Simulation summary

Si diffusion via O–Si⁴⁺–O at the SiO2/Si(110) interface (model B, hop around site 9, ∠Si–O–Si = 130° and 122°) by HSE06 → formation energy with respect to the atom in crystalline silicon 3.93 eV, final-state energy relative to the initial state of the hop -1.61 eV, E_m 0.65 eV